formula; symmetry; method; magnetocrystalline anisotropy constant [MJ/m³]; E_MCA [meV per magnetic atom]; magnetic anisotropy field HK [T]; magnetic hardness parameter; upper bound on (BH)_max [kJ/m³]
Fe4Rh3Pd2; C2/m; r²SCAN + SOC; 0.11; 0.020; 0.17; 0.24; 188